First-principles data

monoclinic Sn2GeO6 (P21/c, monoclinic), (20-1) surface plane; r2SCAN+rVV10; specific surface energy: 1.7 J m⁻²
monoclinic Ga7Se10 (C2, monoclinic); the study of doping limits (r2SCAN+rVV10, against HSE06's band edges); p-type pinning energy relative to the VBM: 0.44 eV; E_C − E_F at the n-type doping limit: 0.55 eV; doping limit (lesser of n-type and p-type): 0.44 eV
orthorhombic InS (Pnnm, orthorhombic); r²SCAN; ρ: 4.91 g/cc; energy relative to competing phases: -37 meV per atom; cohesion energy: 3.38 eV atom⁻¹; vs measured: density 5.18 g/cm³
monoclinic Cu5Si (C2/m, monoclinic); r²SCAN; ρ: 8.27 g/cc; energy relative to competing phases: 39 meV per atom; cohesion energy: 4.05 eV atom⁻¹; vs measured: Cu5Si (γ, β-Mn type, P4132): density 7.94 g/cm³
grossite (CaAl4O7); r²SCAN; calculated band gap E_g: 4.8 eV
Nb3Cr3C (Fd-3m); r²SCAN; formation energy: -0.1 eV atom⁻¹
rhombohedral Ni2Pt3 (R-3m, rhombohedral); r²SCAN; modulus of elasticity in shear: 95 GPa; Young modulus: 251 GPa
orthorhombic CaInI3 (Pnma, orthorhombic); HSE; formation energy: -1.3 eV atom⁻¹
rhombohedral Mg10Sb2Te7 (R-3m, rhombohedral); r2SCAN+rVV10; net magnetic moment μ: 0.0 Bohr magnetons per atom
rhombohedral Gd5Lu3O12 (R-3, rhombohedral); r²SCAN (remark: the magnetic order is undecided); net magnetic moment μ: 0.3 Bohr magnetons per atom
hexagonal KInO2 (P63/mmc, hexagonal); r²SCAN; mean atomic volume: 14 Å3/atom
hexagonal AlV3Mo6S18 (P63/mmc, hexagonal); r²SCAN; modulus of elasticity in shear: 47 GPa; Young modulus: 115 GPa
orthorhombic OsInGaAl (Pmn21, orthorhombic); r2SCAN+rVV10; modulus of elasticity in shear: 74 GPa; Young modulus: 186 GPa
tetragonal Hg3CdZn4Se8 (P-4, tetragonal); r2SCAN+rVV10; net magnetic moment μ: 0.0 Bohr magnetons per atom
triclinic MgHg2Cd8ReS12 (P1, triclinic); r2SCAN+rVV10; formation energy: -0.6 eV atom⁻¹
hexagonal TiRe5N3 (P63mc, hexagonal); r²SCAN; bulk modulus: 388 GPa